Simulation summary

DFT (r2SCAN) run on Sc4Nb4BiAs3 (Amm2) finished: mean atomic volume = 19.4 Å³ per atom
DFT (r2SCAN) run on Ba2SrPt7B2 (C2/m) finished: unit-cell edge length a = 9.767 Å, unit-cell edge length b = 5.639 Å, c lattice constant = 8.553 Å
DFT (r2SCAN) run on Ba3TaSn2O9 (P4/mmm) finished: unit-cell edge length a = 4.151 Å, c lattice constant = 12.52 Å
r2SCAN+SOC run on InAlBP3 (Pmn21), (110) surface plane, d_slab = 10.5 Å finished: IP = 5.06 eV
DFT (r2SCAN) run on Ti5Pd3 (P4/mmm), neutral Pd-on-Ti antisite defect (site 3 of 3), 32-atom simulation cell finished: average outward displacement of the defect's nearest neighbors = 0.010 Å, maximum host-atom displacement Δr_max = 0.175 Å
DFT (r2SCAN) run on LaZrTe3 (C2/m), (100) surface plane, d_slab = 12.6 Å finished: average distance from each atom to its closest neighbor = 2.980 Å, z_max − z_min of the slab's atomic positions = 10.55 Å, shortest nearest-neighbor distance = 2.868 Å
DFT-PBEsol run on Hf2SnGeO8 (Pm), Cl-for-O substitution (site 5 of 8), sublattice concentration 1/16 finished: substitution energy = 3.96 eV
hybrid DFT (HSE06) run on Ga2AlN2P (Imm2), (100) surface plane, d_slab = 6.8 Å finished: E_vac − E_CBM = 3.31 eV
vdW-DF-cx run on Hf3NbCN2 (Imm2), (010) surface plane, d_slab = 6.8 Å finished: electron work function = 2.92 eV
hybrid DFT (HSE06) run on Sr2Sb2Te (I4/mmm), (100) surface plane, d_slab = 6.4 Å (remark: doubtful) finished: density of states within about 0.2 eV of the Fermi energy = 0.246 states/eV per atom
DFT-PBEsol run on Ca2MgPd3Sb4 (P-4m2), neutral Sb interstitial, 30-atom cell finished: density of states within about 0.4 eV of the Fermi energy = 0.349 states/eV per atom
PET-MAD-S 1.6 (machine-learned potential) run on Hf6CN5 (Cmmm), (010) surface plane, d_slab = 6.8 Å finished: surface energy per unit area = 1.42 J/m²
hybrid DFT (HSE06) run on Ti6Rh7Al16 (Fm-3m), Zr-for-Ti substitution, sublattice concentration 1/6 finished: density of states within about 0.4 eV of the Fermi energy = 0.388 states/eV per atom
sX-LDA run on RbSb (P212121), (001) surface plane, d_slab = 19.1 Å finished: E_vac − E_CBM = 1.59 eV
hybrid DFT (HSE06) run on Ba2TaS2Se2 (I4/mmm), (100) surface plane, d_slab = 11.9 Å (remark: doubtful: it includes the strain energy of another functional's geometry) finished: surface energy per unit area = 0.50 J/m²
hybrid DFT (HSE06) run on BaNi2Ge (P63/mmc), Si substituting for Ge, 1 in 8 finished: density of states within about 0.4 eV of the Fermi energy = 0.508 states/eV per atom